Computed values

AlGa4N4As [Imm2, #44]; LDA; ΔEf -0.81 eV/atom
Ru3MoSi2 [P4/mmm, #123]; SG4; ΔEf -0.55 eV/atom
Mo2RuAg [P4mm]; r2SCAN+D3(BJ)-ATM; ΔEf 0.43 eV/atom
BiCsFr2H2F4 [I4/mmm, #139]; PET-MAD-S 1.6 (machine-learned potential); ΔEf -1.85 eV/atom
ordered Ti2Ta0.5Nb0.5Mo3 [Cm, #8]; rVV10 (remark: doubtful: it includes the strain energy of another functional's geometry); ΔEf -0.10 eV/atom
Pb3Ge2Si [P3m1, #156]; OFR2 (remark: doubtful: it includes the strain energy of another functional's geometry); ΔEf 0.30 eV/atom
RbAgSeTe2 [C2/c]; WC (remark: doubtful: it includes the strain energy of another functional's geometry); ΔEf -0.34 eV/atom
NbHfPb2O6 [R3m, #160]; r2SCAN+rVV10; ΔEf -2.48 eV/atom
Ba4ClF7 [Pm, #6]; PBEsol; ΔEf -3.66 eV/atom
magnesium molybdate [I41/amd, #141]; PBEsol; ΔEf -2.26 eV/atom; vs measured: MgMoO4 (C2/m): formation enthalpy -1400.8 kJ/mol (298 K)
GaLa2Te [P4/mmm, #123]; TM; ΔEf -1.03 eV/atom
CdPbSeTe [R3m, #160]; PET-OMAD-S (machine-learned potential); ΔEf -0.40 eV/atom
Zn3CuCa2 [R-3m, #166]; rVV10; ΔEf -0.26 eV/atom
Ba2CaS3 [P-3m1]; SCAN+rVV10; ΔEf -2.45 eV/atom
Zn2Be [I4/mmm, #139]; HSE06; ΔEf 0.19 eV/atom
HfZrSi [P4/nmm]; HSE06; ΔEf -0.65 eV/atom
Al9NiTi2 [P-1, #2]; PET-OMat-S (machine-learned potential); ΔEf -0.25 eV/atom
ordered Ga0.75Al0.25Sb0.5As0.5 [Pmm2, #25]; r²SCAN; ΔEf -0.33 eV/atom
Mg2SrBa2As4 [C2/m, #12]; PET-OMAD-S (machine-learned potential); ΔEf -0.99 eV/atom
ordered Hg0.5Zn0.5Se [Pmn21, #31]; HSE06 (remark: doubtful: it includes the strain energy of another functional's geometry); ΔEf -0.57 eV/atom
ordered TlCd0.5Zn0.5F3 [P4/mmm, #123]; r²SCAN; ΔEf -2.29 eV/atom
Al3PdZr3Si2 [P-62m, #189]; vdW-DF3-opt1; ΔEf -0.74 eV/atom
TlHgF6 [P-1, #2]; PET-MAD-S 1.6 (machine-learned potential) (remark: doubtful: it includes the strain energy of another functional's geometry); ΔEf -1.59 eV/atom
ZnPd2Mg2 [Immm, #71]; PBEsol; ΔEf -0.54 eV/atom